Mo4Cr3 in I4/mmm by hybrid DFT (HSE06) → density of states within about 0.2 eV of the Fermi level 0.479 states/eV per atom
BaCaZnIn in F-43m by DFT (r2SCAN) → density of states within about 0.2 eV of the Fermi level 0.695 states/eV per atom, mean Fermi velocity 4.757 10⁵ m/s, shear modulus (Hill average) 16.02 GPa, Young's modulus (Hill average) 40.68 GPa, elastic constant C11 43.50 GPa, elastic constant C12 22.37 GPa